Relaxed structures from a DFT study of these cases:
- a 2-atom Mg cluster on β-Si3N4(10-10) with 4.5 NH2 and 4.5 NH per nm²
- a single Mg adatom on β-Si3N4(10-10) with 4.5 NH2 and 4.5 NH per nm²
- a 3-atom Mg cluster on β-Si3N4(10-10) with 4.5 NH2 and 4.5 NH per nm²
- a 4-atom Mg cluster on β-Si3N4(10-10) with 4.5 NH2 and 4.5 NH per nm²
- a 5-atom Mg cluster on β-Si3N4(10-10) with 4.5 NH2 and 4.5 NH per nm²
- a 6-atom Mg cluster on β-Si3N4(10-10) with 4.5 NH2 and 4.5 NH per nm²

They can include metastable forms and reference structures, such as a clean host or a free molecule. Learned potentials proposed many of the starting structures, and made any amorphous part.

A slab (H30Mg2N54Si36), relaxed in rev-vdW-DF2 with the first 48 atoms held:
122
Lattice="11.5584 0 0 -1.5723 11.451 0 0 0 27.6" pbc="T T F"
H 10.956 0.417 2
H 8.768 2.326 2
H 6.58 4.234 2
H 4.391 6.142 2
H 2.203 8.051 2
H 0.014 9.96 2
H 4.838 0.961 3.159
H 2.649 2.87 3.159
H 0.461 4.778 3.159
H 9.831 6.686 3.159
H 7.642 8.595 3.159
H 5.454 10.504 3.159
Si 10.872 0.317 3.477
Si 8.683 2.225 3.477
Si 6.495 4.134 3.477
Si 4.306 6.042 3.477
Si 2.118 7.951 3.477
Si -0.071 9.859 3.477
N 5.232 0.477 3.956
N 9.247 0.663 3.975
N 3.044 2.386 3.956
N 7.058 2.571 3.975
N 0.855 4.294 3.956
N 4.87 4.48 3.975
N 10.225 6.203 3.956
N 2.681 6.388 3.975
N 8.037 8.111 3.956
N 0.493 8.297 3.975
N 5.848 10.02 3.956
N 9.863 10.205 3.975
N 0.355 1.511 4.179
N 9.725 3.42 4.179
N 7.536 5.328 4.179
N 5.348 7.237 4.179
N 3.159 9.145 4.179
N 0.971 11.054 4.179
Si 1.998 1.186 4.629
Si -0.19 3.095 4.629
Si 9.18 5.004 4.629
Si 6.991 6.912 4.629
Si 4.803 8.82 4.629
Si 2.614 10.729 4.629
Si 6.138 1.516 4.997
Si 3.95 3.425 4.997
Si 1.761 5.333 4.997
Si -0.427 7.242 4.997
Si 8.943 9.15 4.997
Si 6.754 11.059 4.997
N 5.072 2.51 5.95
N 7.256 0.605 5.95
N 2.876 4.411 5.958
N 0.685 6.32 5.959
N 10.054 8.231 5.955
N 7.866 10.141 5.954
N 2.109 1.276 6.368
N -0.092 3.168 6.363
N 9.288 5.078 6.365
N 7.11 6.994 6.366
N 4.931 8.918 6.372
N 2.762 10.856 6.378
Si 3.233 0.357 7.329
Si 1.035 2.261 7.329
Si 10.413 4.166 7.33
Si 8.231 6.074 7.332
Si 6.047 7.982 7.33
Si 3.857 9.902 7.333
Si 7.397 0.752 7.675
Si 5.2 2.666 7.676
Si 2.999 4.562 7.693
Si 0.814 6.465 7.695
Si 10.184 8.374 7.689
Si 8.005 10.288 7.685
N 9.022 0.416 8.158
N 6.828 2.318 8.155
N 4.641 4.229 8.166
N 2.452 6.136 8.181
N 0.261 8.045 8.165
N 9.635 9.957 8.158
N 1.978 3.319 8.311
N -0.231 5.246 8.31
N 9.12 7.173 8.32
N 6.928 9.092 8.333
N 0.165 1.239 8.432
N 4.167 1.425 8.366
N 9.539 3.148 8.439
N 7.351 5.049 8.429
N 5.162 6.959 8.417
N 2.967 8.87 8.402
N 0.78 10.78 8.412
N 4.782 10.975 8.381
Si 10.092 1.564 8.924
Si 7.904 3.47 8.913
Si 5.718 5.381 8.917
Si 3.53 7.294 8.911
Si 1.335 9.195 8.911
H 5.408 10.349 8.917
Si -0.852 11.105 8.912
H 3.491 1.901 8.981
H 7.249 8.676 9.209
H 1.752 3.348 9.312
H -0.172 5.027 9.304
H 9.345 6.829 9.253
Mg 5.218 0.409 10.286
N 10.041 1.248 10.621
N 7.831 3.147 10.605
N 5.643 5.091 10.618
N 3.481 7.021 10.618
N 1.273 8.883 10.61
N -0.914 10.78 10.609
H 9.121 1.414 11.037
H 6.901 3.243 11.023
H 4.738 5.37 11.015
H 2.55 7.215 11.002
H 0.34 9.078 10.989
H 9.721 10.996 10.998
H 4.153 7.585 11.147
H 1.95 9.443 11.145
H 10.759 1.723 11.176
H 8.523 3.613 11.194
H 6.391 5.512 11.172
H -0.211 11.284 11.16
Mg 2.942 2.396 11.898

A slab (H30Mg3N54Si36), relaxed in r2SCAN+rVV10 with the first 48 atoms held:
123
Lattice="11.5584 0 0 -1.5723 11.451 0 0 0 27.6" pbc="T T F"
H 10.956 0.417 2
H 8.768 2.326 2
H 6.58 4.234 2
H 4.391 6.142 2
H 2.203 8.051 2
H 0.014 9.96 2
H 4.838 0.961 3.159
H 2.649 2.87 3.159
H 0.461 4.778 3.159
H 9.831 6.686 3.159
H 7.642 8.595 3.159
H 5.454 10.504 3.159
Si 10.872 0.317 3.477
Si 8.683 2.225 3.477
Si 6.495 4.134 3.477
Si 4.306 6.042 3.477
Si 2.118 7.951 3.477
Si -0.071 9.859 3.477
N 5.232 0.477 3.956
N 9.247 0.663 3.975
N 3.044 2.386 3.956
N 7.058 2.571 3.975
N 0.855 4.294 3.956
N 4.87 4.48 3.975
N 10.225 6.203 3.956
N 2.681 6.388 3.975
N 8.037 8.111 3.956
N 0.493 8.297 3.975
N 5.848 10.02 3.956
N 9.863 10.205 3.975
N 0.355 1.511 4.179
N 9.725 3.42 4.179
N 7.536 5.328 4.179
N 5.348 7.237 4.179
N 3.159 9.145 4.179
N 0.971 11.054 4.179
Si 1.998 1.186 4.629
Si -0.19 3.095 4.629
Si 9.18 5.004 4.629
Si 6.991 6.912 4.629
Si 4.803 8.82 4.629
Si 2.614 10.729 4.629
Si 6.138 1.516 4.997
Si 3.95 3.425 4.997
Si 1.761 5.333 4.997
Si -0.427 7.242 4.997
Si 8.943 9.15 4.997
Si 6.754 11.059 4.997
N 5.064 2.508 5.948
N 2.872 4.415 5.941
N 0.681 6.32 5.94
N 7.257 0.602 5.953
N 10.06 8.237 5.95
N 7.877 10.146 5.954
N 2.125 1.276 6.359
N -0.064 3.189 6.357
N 9.298 5.097 6.354
N 7.099 6.995 6.354
N 4.916 8.9 6.356
N 2.743 10.814 6.355
Si 3.26 0.363 7.303
Si 1.072 2.29 7.303
Si 10.426 4.189 7.304
Si 8.227 6.086 7.309
Si 6.037 7.982 7.315
Si 3.862 9.895 7.314
Si 7.375 0.735 7.682
Si 5.193 2.654 7.675
Si 3.01 4.562 7.664
Si 0.818 6.458 7.659
Si 10.184 8.36 7.677
Si 7.994 10.266 7.681
N 4.643 4.234 8.131
N 2.453 6.141 8.115
N 0.266 8.033 8.137
N 9.022 0.401 8.167
N 6.829 2.315 8.161
N 9.643 9.946 8.184
N 4.146 1.442 8.304
N 1.974 3.349 8.303
N -0.216 5.249 8.28
N 9.141 7.159 8.276
N 6.95 9.064 8.281
N 4.759 10.979 8.294
N 0.168 1.249 8.371
N 9.53 3.154 8.372
N 7.339 5.059 8.383
N 5.151 6.968 8.406
N 2.971 8.872 8.4
N 0.789 10.769 8.362
Si 10.091 1.587 8.813
Si 1.332 9.191 8.836
Si -0.835 11.136 8.812
Si 7.895 3.49 8.857
Si 5.708 5.384 8.881
Si 3.515 7.282 8.866
H 2.33 2.913 9.143
H 4.45 1.037 9.179
H -0.069 4.958 9.235
H 4.923 10.674 9.248
H 9.117 7 9.277
H 6.988 8.855 9.273
N 3.393 6.932 10.541
N 1.104 9.029 10.547
N 10.019 1.398 10.573
N 7.874 3.235 10.57
N 5.647 5.06 10.567
N -0.918 11.082 10.582
H 9.116 1.812 10.859
H 6.93 3.33 10.936
H 2.473 6.794 10.93
H 0.629 8.2 10.875
H -0.29 10.321 10.88
H 1.074 0.482 10.953
H 10.725 1.991 11.009
H 4.732 5.274 10.95
H 8.431 3.923 11.074
H 6.325 5.586 11.118
H 3.967 7.468 11.19
H 1.882 9.245 11.158
Mg 8.652 10.845 11.403
Mg 8.296 7.755 12.107
Mg 5.849 9.59 12.146

A slab (H30Mg3N54Si36), relaxed in r2SCAN+rVV10 with the first 48 atoms held:
123
Lattice="11.5584 0 0 -1.5723 11.451 0 0 0 27.6" pbc="T T F"
H 10.956 0.417 2
H 8.768 2.326 2
H 6.58 4.234 2
H 4.391 6.142 2
H 2.203 8.051 2
H 0.014 9.96 2
H 4.838 0.961 3.159
H 2.649 2.87 3.159
H 0.461 4.778 3.159
H 9.831 6.686 3.159
H 7.642 8.595 3.159
H 5.454 10.504 3.159
Si 10.872 0.317 3.477
Si 8.683 2.225 3.477
Si 6.495 4.134 3.477
Si 4.306 6.042 3.477
Si 2.118 7.951 3.477
Si -0.071 9.859 3.477
N 5.232 0.477 3.956
N 9.247 0.663 3.975
N 3.044 2.386 3.956
N 7.058 2.571 3.975
N 0.855 4.294 3.956
N 4.87 4.48 3.975
N 10.225 6.203 3.956
N 2.681 6.388 3.975
N 8.037 8.111 3.956
N 0.493 8.297 3.975
N 5.848 10.02 3.956
N 9.863 10.205 3.975
N 0.355 1.511 4.179
N 9.725 3.42 4.179
N 7.536 5.328 4.179
N 5.348 7.237 4.179
N 3.159 9.145 4.179
N 0.971 11.054 4.179
Si 1.998 1.186 4.629
Si -0.19 3.095 4.629
Si 9.18 5.004 4.629
Si 6.991 6.912 4.629
Si 4.803 8.82 4.629
Si 2.614 10.729 4.629
Si 6.138 1.516 4.997
Si 3.95 3.425 4.997
Si 1.761 5.333 4.997
Si -0.427 7.242 4.997
Si 8.943 9.15 4.997
Si 6.754 11.059 4.997
N 7.248 0.591 5.944
N 5.065 2.508 5.947
N 10.056 8.233 5.948
N 7.865 10.141 5.946
N 2.882 4.42 5.953
N 0.689 6.326 5.952
N 2.102 1.263 6.353
N -0.078 3.173 6.357
N 9.311 5.093 6.357
N 7.116 7 6.36
N 4.928 8.915 6.358
N 2.729 10.815 6.354
Si 3.232 0.353 7.308
Si 1.047 2.256 7.315
Si 10.425 4.169 7.315
Si 8.248 6.086 7.307
Si 6.059 8.01 7.308
Si 3.856 9.907 7.308
Si 7.381 0.728 7.664
Si 5.186 2.63 7.672
Si 3 4.538 7.68
Si 0.81 6.459 7.679
Si 10.184 8.377 7.676
Si 8.001 10.287 7.671
N 9.017 0.415 8.141
N 6.828 2.304 8.132
N 9.635 9.958 8.136
N 4.651 4.218 8.172
N 2.455 6.125 8.162
N 0.262 8.038 8.16
N 4.144 1.429 8.27
N 1.952 3.339 8.284
N -0.235 5.252 8.303
N 9.14 7.163 8.305
N 6.968 9.07 8.299
N 4.774 10.971 8.278
N 0.161 1.24 8.406
N 9.531 3.151 8.405
N 7.352 5.042 8.372
N 5.157 6.973 8.382
N 2.964 8.874 8.385
N 0.774 10.78 8.388
Si 7.887 3.46 8.837
Si 5.722 5.405 8.819
Si 3.52 7.303 8.832
Si 10.087 1.565 8.867
Si 1.328 9.21 8.864
Si -0.856 11.108 8.878
H 0.029 4.88 9.207
H 9.465 6.744 9.166
H 7.278 8.665 9.171
H 4.085 1.301 9.276
H 2.062 3.103 9.267
H 4.826 10.756 9.263
N 7.64 3.258 10.538
N 10.031 1.288 10.568
N 5.617 5.338 10.58
N 3.419 7.093 10.587
N 1.298 8.951 10.576
N -0.909 10.799 10.569
H 7.13 2.452 10.873
H 6.228 4.573 10.892
H 2.52 7.52 10.864
H 0.354 9.039 10.942
H 9.132 1.315 11.021
H 6.021 6.182 10.981
H 4.123 7.669 11.049
H 9.747 11.014 10.976
H 10.715 1.775 11.134
H 1.858 9.63 11.089
H -0.192 11.276 11.112
H 8.337 3.546 11.209
Mg 3.635 5.102 11.491
Mg 3.459 2.027 12.009
Mg 4.829 3.698 14.134

A slab (H30Mg3N54Si36), relaxed in r2SCAN+rVV10 with the first 48 atoms held:
123
Lattice="11.5584 0 0 -1.5723 11.451 0 0 0 27.6" pbc="T T F"
H 10.956 0.417 2
H 8.768 2.326 2
H 6.58 4.234 2
H 4.391 6.142 2
H 2.203 8.051 2
H 0.014 9.96 2
H 4.838 0.961 3.159
H 2.649 2.87 3.159
H 0.461 4.778 3.159
H 9.831 6.686 3.159
H 7.642 8.595 3.159
H 5.454 10.504 3.159
Si 10.872 0.317 3.477
Si 8.683 2.225 3.477
Si 6.495 4.134 3.477
Si 4.306 6.042 3.477
Si 2.118 7.951 3.477
Si -0.071 9.859 3.477
N 5.232 0.477 3.956
N 9.247 0.663 3.975
N 3.044 2.386 3.956
N 7.058 2.571 3.975
N 0.855 4.294 3.956
N 4.87 4.48 3.975
N 10.225 6.203 3.956
N 2.681 6.388 3.975
N 8.037 8.111 3.956
N 0.493 8.297 3.975
N 5.848 10.02 3.956
N 9.863 10.205 3.975
N 0.355 1.511 4.179
N 9.725 3.42 4.179
N 7.536 5.328 4.179
N 5.348 7.237 4.179
N 3.159 9.145 4.179
N 0.971 11.054 4.179
Si 1.998 1.186 4.629
Si -0.19 3.095 4.629
Si 9.18 5.004 4.629
Si 6.991 6.912 4.629
Si 4.803 8.82 4.629
Si 2.614 10.729 4.629
Si 6.138 1.516 4.997
Si 3.95 3.425 4.997
Si 1.761 5.333 4.997
Si -0.427 7.242 4.997
Si 8.943 9.15 4.997
Si 6.754 11.059 4.997
N 7.253 0.597 5.949
N 10.053 8.229 5.944
N 7.862 10.137 5.94
N 5.072 2.51 5.951
N 2.878 4.418 5.952
N 0.685 6.324 5.951
N 2.104 1.263 6.353
N -0.07 3.178 6.356
N 9.305 5.091 6.36
N 7.116 7.002 6.359
N 4.929 8.923 6.357
N 2.719 10.81 6.353
Si 3.229 0.35 7.312
Si 1.052 2.258 7.312
Si 10.432 4.173 7.308
Si 8.245 6.095 7.307
Si 6.046 8.002 7.309
Si 3.85 9.905 7.31
Si 7.379 0.729 7.673
Si 5.186 2.628 7.68
Si 2.995 4.545 7.681
Si 0.813 6.465 7.678
Si 10.188 8.372 7.668
Si 7.994 10.27 7.659
N 9.019 0.396 8.138
N 0.262 8.045 8.15
N 9.626 9.946 8.124
N 6.838 2.31 8.174
N 4.642 4.215 8.157
N 2.449 6.129 8.158
N 4.145 1.424 8.274
N 1.947 3.342 8.292
N -0.239 5.257 8.305
N 9.147 7.16 8.31
N 6.969 9.055 8.294
N 4.767 10.976 8.276
N 0.16 1.235 8.396
N 9.537 3.137 8.38
N 7.345 5.059 8.384
N 5.15 6.963 8.374
N 2.962 8.876 8.385
N 0.764 10.784 8.397
Si 10.081 1.557 8.842
Si 7.906 3.492 8.833
Si 5.707 5.393 8.821
Si 3.515 7.301 8.854
Si 1.331 9.209 8.876
Si -0.872 11.099 8.859
H 9.538 6.696 9.12
H 0.056 4.857 9.186
H 7.28 8.641 9.161
H 4.087 1.328 9.286
H 2.092 3.047 9.253
H 4.661 10.898 9.277
N -1.002 10.761 10.54
N 9.85 1.399 10.553
N 7.791 3.396 10.597
N 5.623 5.19 10.571
N 3.483 7.044 10.567
N 1.301 8.948 10.578
H 9.492 0.513 10.877
H 8.421 2.632 10.886
H 4.721 5.585 10.869
H 2.549 7.17 10.948
H 9.644 10.517 10.893
H 8.196 4.235 11.011
H 6.328 5.759 11.037
H 0.406 9.219 10.975
H 4.093 7.668 11.084
H 2.019 9.454 11.085
H 10.61 1.692 11.158
H -0.543 11.398 11.189
Mg 5.803 3.19 11.48
Mg 2.926 2.119 12.069
Mg 4.196 3.804 14.219

A slab (H30Mg3N54Si36), relaxed in r2SCAN+rVV10 with the first 48 atoms held:
123
Lattice="11.5584 0 0 -1.5723 11.451 0 0 0 27.6" pbc="T T F"
H 10.956 0.417 2
H 8.768 2.326 2
H 6.58 4.234 2
H 4.391 6.142 2
H 2.203 8.051 2
H 0.014 9.96 2
H 4.838 0.961 3.159
H 2.649 2.87 3.159
H 0.461 4.778 3.159
H 9.831 6.686 3.159
H 7.642 8.595 3.159
H 5.454 10.504 3.159
Si 10.872 0.317 3.477
Si 8.683 2.225 3.477
Si 6.495 4.134 3.477
Si 4.306 6.042 3.477
Si 2.118 7.951 3.477
Si -0.071 9.859 3.477
N 5.232 0.477 3.956
N 9.247 0.663 3.975
N 3.044 2.386 3.956
N 7.058 2.571 3.975
N 0.855 4.294 3.956
N 4.87 4.48 3.975
N 10.225 6.203 3.956
N 2.681 6.388 3.975
N 8.037 8.111 3.956
N 0.493 8.297 3.975
N 5.848 10.02 3.956
N 9.863 10.205 3.975
N 0.355 1.511 4.179
N 9.725 3.42 4.179
N 7.536 5.328 4.179
N 5.348 7.237 4.179
N 3.159 9.145 4.179
N 0.971 11.054 4.179
Si 1.998 1.186 4.629
Si -0.19 3.095 4.629
Si 9.18 5.004 4.629
Si 6.991 6.912 4.629
Si 4.803 8.82 4.629
Si 2.614 10.729 4.629
Si 6.138 1.516 4.997
Si 3.95 3.425 4.997
Si 1.761 5.333 4.997
Si -0.427 7.242 4.997
Si 8.943 9.15 4.997
Si 6.754 11.059 4.997
N 5.064 2.507 5.948
N 2.872 4.415 5.941
N 0.681 6.32 5.94
N 10.059 8.236 5.95
N 7.256 0.602 5.952
N 7.877 10.146 5.953
N 2.126 1.276 6.359
N -0.064 3.189 6.357
N 9.299 5.097 6.354
N 7.099 6.994 6.354
N 4.916 8.9 6.356
N 2.743 10.814 6.356
Si 3.26 0.364 7.303
Si 1.073 2.29 7.304
Si 10.427 4.189 7.304
Si 8.229 6.087 7.309
Si 6.039 7.983 7.315
Si 3.864 9.896 7.314
Si 7.376 0.734 7.681
Si 5.194 2.654 7.675
Si 3.011 4.563 7.664
Si 0.818 6.458 7.659
Si 10.184 8.36 7.676
Si 7.994 10.266 7.68
N 4.643 4.235 8.13
N 2.453 6.141 8.116
N 0.267 8.034 8.135
N 9.023 0.402 8.162
N 6.83 2.315 8.159
N 9.645 9.947 8.178
N 4.147 1.442 8.304
N 1.976 3.349 8.303
N -0.214 5.249 8.28
N 9.142 7.159 8.275
N 6.95 9.065 8.279
N 4.759 10.98 8.296
N 0.17 1.251 8.375
N 9.533 3.154 8.374
N 7.341 5.059 8.383
N 5.152 6.967 8.404
N 2.971 8.874 8.4
N 0.79 10.771 8.365
Si 10.092 1.586 8.813
Si 1.333 9.192 8.835
Si -0.836 11.136 8.811
Si 7.896 3.49 8.856
Si 5.71 5.385 8.878
Si 3.516 7.284 8.864
H 2.339 2.907 9.137
H 4.46 1.031 9.174
H -0.061 4.952 9.232
H 4.933 10.668 9.246
H 9.116 7.005 9.278
H 6.997 8.856 9.272
N 3.398 6.939 10.541
N 1.102 9.028 10.546
N 10.012 1.393 10.573
N 7.874 3.234 10.569
N 5.648 5.062 10.565
N -0.924 11.073 10.582
H 9.107 1.81 10.854
H 6.929 3.33 10.933
H 4.729 5.271 10.943
H 2.478 6.805 10.93
H 0.626 8.2 10.874
H -0.295 10.309 10.876
H 1.071 0.471 10.955
H 10.717 1.986 11.01
H 8.43 3.923 11.072
H 6.321 5.595 11.116
H 3.975 7.477 11.186
H 1.879 9.247 11.158
Mg 8.645 10.839 11.392
Mg 8.288 7.778 12.159
Mg 5.863 9.612 12.203

A slab (H30Mg3N54Si36), relaxed in r2SCAN+rVV10 with the first 48 atoms held:
123
Lattice="11.5584 0 0 -1.5723 11.451 0 0 0 27.6" pbc="T T F"
H 10.956 0.417 2
H 8.768 2.326 2
H 6.58 4.234 2
H 4.391 6.142 2
H 2.203 8.051 2
H 0.014 9.96 2
H 4.838 0.961 3.159
H 2.649 2.87 3.159
H 0.461 4.778 3.159
H 9.831 6.686 3.159
H 7.642 8.595 3.159
H 5.454 10.504 3.159
Si 10.872 0.317 3.477
Si 8.683 2.225 3.477
Si 6.495 4.134 3.477
Si 4.306 6.042 3.477
Si 2.118 7.951 3.477
Si -0.071 9.859 3.477
N 5.232 0.477 3.956
N 9.247 0.663 3.975
N 3.044 2.386 3.956
N 7.058 2.571 3.975
N 0.855 4.294 3.956
N 4.87 4.48 3.975
N 10.225 6.203 3.956
N 2.681 6.388 3.975
N 8.037 8.111 3.956
N 0.493 8.297 3.975
N 5.848 10.02 3.956
N 9.863 10.205 3.975
N 0.355 1.511 4.179
N 9.725 3.42 4.179
N 7.536 5.328 4.179
N 5.348 7.237 4.179
N 3.159 9.145 4.179
N 0.971 11.054 4.179
Si 1.998 1.186 4.629
Si -0.19 3.095 4.629
Si 9.18 5.004 4.629
Si 6.991 6.912 4.629
Si 4.803 8.82 4.629
Si 2.614 10.729 4.629
Si 6.138 1.516 4.997
Si 3.95 3.425 4.997
Si 1.761 5.333 4.997
Si -0.427 7.242 4.997
Si 8.943 9.15 4.997
Si 6.754 11.059 4.997
N 5.065 2.51 5.947
N 2.874 4.419 5.945
N 0.684 6.319 5.942
N 10.059 8.235 5.946
N 7.257 0.603 5.951
N 7.876 10.147 5.951
N 2.122 1.274 6.36
N -0.065 3.188 6.357
N 9.296 5.09 6.353
N 7.098 6.992 6.353
N 4.917 8.901 6.357
N 2.744 10.818 6.357
Si 3.258 0.366 7.306
Si 1.07 2.29 7.306
Si 10.427 4.187 7.306
Si 8.231 6.086 7.305
Si 6.045 7.988 7.314
Si 3.864 9.901 7.313
Si 7.379 0.738 7.678
Si 5.194 2.656 7.674
Si 3.012 4.565 7.669
Si 0.819 6.457 7.663
Si 10.183 8.36 7.67
Si 7.997 10.268 7.678
N 4.645 4.237 8.133
N 2.456 6.145 8.138
N 0.267 8.034 8.126
N 9.024 0.404 8.159
N 6.831 2.318 8.155
N 9.647 9.947 8.167
N 4.152 1.442 8.303
N 1.978 3.349 8.296
N -0.216 5.251 8.277
N 9.142 7.16 8.27
N 6.95 9.071 8.283
N 4.763 10.982 8.301
N 0.169 1.254 8.383
N 9.534 3.154 8.382
N 7.343 5.059 8.38
N 5.157 6.969 8.399
N 2.968 8.88 8.398
N 0.791 10.773 8.371
Si 10.09 1.583 8.826
Si 1.326 9.19 8.83
Si -0.841 11.135 8.813
Si 7.897 3.49 8.855
Si 5.715 5.388 8.871
Si 3.525 7.296 8.862
H 4.465 1.03 9.171
H 2.277 2.953 9.176
H 5.019 10.613 9.209
H -0.166 5.037 9.263
H 9.102 7.011 9.274
H 7.057 8.833 9.267
N 1.077 8.982 10.529
N 9.99 1.378 10.583
N 7.866 3.232 10.568
N 5.661 5.078 10.562
N 3.467 7.013 10.561
N -0.949 11.064 10.573
H 9.089 1.81 10.854
H 6.922 3.323 10.933
H 0.56 8.181 10.867
H -0.34 10.294 10.88
H 1.034 0.452 10.978
H 10.694 1.957 11.041
H 4.758 5.296 10.968
H 2.566 7.046 11.012
H 8.428 3.912 11.078
H 6.378 5.557 11.102
H 4.148 7.505 11.126
H 1.762 9.281 11.206
Mg 8.636 10.852 11.513
Mg 8.486 7.775 11.98
Mg 10.055 9.389 13.993

A slab (H30Mg3N54Si36), relaxed in r2SCAN+rVV10 with the first 48 atoms held:
123
Lattice="11.5584 0 0 -1.5723 11.451 0 0 0 27.6" pbc="T T F"
H 10.956 0.417 2
H 8.768 2.326 2
H 6.58 4.234 2
H 4.391 6.142 2
H 2.203 8.051 2
H 0.014 9.96 2
H 4.838 0.961 3.159
H 2.649 2.87 3.159
H 0.461 4.778 3.159
H 9.831 6.686 3.159
H 7.642 8.595 3.159
H 5.454 10.504 3.159
Si 10.872 0.317 3.477
Si 8.683 2.225 3.477
Si 6.495 4.134 3.477
Si 4.306 6.042 3.477
Si 2.118 7.951 3.477
Si -0.071 9.859 3.477
N 5.232 0.477 3.956
N 9.247 0.663 3.975
N 3.044 2.386 3.956
N 7.058 2.571 3.975
N 0.855 4.294 3.956
N 4.87 4.48 3.975
N 10.225 6.203 3.956
N 2.681 6.388 3.975
N 8.037 8.111 3.956
N 0.493 8.297 3.975
N 5.848 10.02 3.956
N 9.863 10.205 3.975
N 0.355 1.511 4.179
N 9.725 3.42 4.179
N 7.536 5.328 4.179
N 5.348 7.237 4.179
N 3.159 9.145 4.179
N 0.971 11.054 4.179
Si 1.998 1.186 4.629
Si -0.19 3.095 4.629
Si 9.18 5.004 4.629
Si 6.991 6.912 4.629
Si 4.803 8.82 4.629
Si 2.614 10.729 4.629
Si 6.138 1.516 4.997
Si 3.95 3.425 4.997
Si 1.761 5.333 4.997
Si -0.427 7.242 4.997
Si 8.943 9.15 4.997
Si 6.754 11.059 4.997
N 7.25 0.595 5.942
N 5.066 2.51 5.946
N 10.058 8.235 5.947
N 7.868 10.145 5.944
N 2.883 4.421 5.951
N 0.691 6.329 5.95
N 2.105 1.267 6.353
N -0.076 3.176 6.358
N 9.309 5.092 6.357
N 7.115 7 6.36
N 4.928 8.913 6.358
N 2.73 10.816 6.354
Si 3.239 0.361 7.305
Si 1.053 2.264 7.314
Si 10.431 4.177 7.313
Si 8.252 6.093 7.306
Si 6.064 8.016 7.307
Si 3.862 9.913 7.306
Si 7.385 0.732 7.663
Si 5.19 2.635 7.67
Si 3.004 4.543 7.678
Si 0.814 6.464 7.677
Si 10.187 8.382 7.674
Si 8.005 10.291 7.669
N 9.022 0.42 8.137
N 6.832 2.309 8.125
N 9.638 9.963 8.134
N 4.655 4.223 8.166
N 2.459 6.13 8.157
N 0.266 8.044 8.154
N 4.149 1.435 8.269
N 1.957 3.346 8.284
N -0.229 5.257 8.303
N 9.146 7.167 8.304
N 6.973 9.075 8.297
N 4.778 10.976 8.277
N 0.164 1.244 8.399
N 9.534 3.154 8.397
N 7.357 5.049 8.371
N 5.162 6.98 8.384
N 2.97 8.881 8.382
N 0.778 10.785 8.38
Si 7.892 3.465 8.829
Si 5.725 5.41 8.813
Si 3.525 7.309 8.824
Si 10.091 1.571 8.86
Si 1.332 9.216 8.854
Si -0.85 11.114 8.87
H 0.035 4.883 9.205
H 9.472 6.747 9.164
H 7.283 8.67 9.17
H 4.098 1.297 9.275
H 2.068 3.108 9.267
H 4.827 10.763 9.263
N 7.642 3.258 10.529
N 10.031 1.286 10.559
N 5.616 5.337 10.573
N 3.423 7.099 10.58
N 1.299 8.955 10.566
N -0.904 10.804 10.561
H 7.133 2.451 10.862
H 6.226 4.569 10.879
H 2.522 7.529 10.852
H 0.355 9.042 10.931
H 9.129 1.307 11.01
H 6.022 6.177 10.979
H 4.126 7.675 11.043
H 9.751 11.02 10.967
H 10.708 1.779 11.128
H 1.86 9.634 11.079
H -0.185 11.28 11.101
H 8.336 3.55 11.201
Mg 3.634 5.112 11.491
Mg 3.523 2.026 11.996
Mg 4.926 3.702 14.084
